First-principles data

| Formula | Symmetry | Case | Functional | Result |
|---|---|---|---|---|
| Ga1 Ni2 Sc3 | P4/mmm | Co_{Ni} defect, 1 in 8 | DFT-r2SCAN | lattice parameter a 3.200 Å; unit-cell edge length c 9.708 Å; average of the 8 shortest interatomic distances from the doping site 2.725 Å; per-atom volume change ΔV/V_0 -0.340 % |
| anti-ThCr2Si2-type La2BiO2 | - | Cl_{O} defect, 1 in 10 | DFT (LDA) | ΔE_sub 3.35 eV |
| As5 Cu6 Sr2 | I4/mmm | - | OFR2 | density of electronic states g(E) within roughly 0.4 eV on either side of the Fermi level 0.302 states/eV per atom |
| Ti5Pt5Ge3Si2 | R3m | Au substituting for Pt (site 2 of 5), 6.67% Au | DFT-r2SCAN | lattice parameter a 4.187 Å; unit-cell edge length c 51.35 Å; average of the 8 shortest interatomic distances from the doping site 2.602 Å; per-atom volume change ΔV/V_0 0.446 % |